Calculated properties

Compound, Case, Theory, Quadrupole coupling eQVzz/h of ¹¹B [MHz], Field-gradient asymmetry η, Net spin on the atom (in its Voronoi cell) [electrons], Net s spin on the atom (in its PAW sphere) [electrons], Net p spin on the atom (in its PAW sphere) [electrons]
zinc-blende BN, "Mg substituting for B next to Mg substituting for B, charge -1, spin 1/2, about C2v symmetry, nucleus: B with 4 N at 1.51 to 1.58 Å, 2.95 Å from the atom with the most spin, mean of 4 alike", HSE, -0.50, 0.81, -0.004, -0.001, -0.003